{"compound": "free-standing (001) slab of tetragonal (P42/nmc) Hf0.5Zr0.5O2 with 6 cation layers", "system": "indexed on a 3.6 × 3.6 × 5.2 Å cell, Hf and Zr in alternate planes, at +1.5% biaxial strain, bare, held to its symmetry", "method": "r²SCAN on r²SCAN+rVV10 geometries", "remark": "not checked against measurements", "energy of the equally strained crystal that it was cut from relative to the bulk monoclinic (P21/c) phase without strain [meV per cation]": 134.3}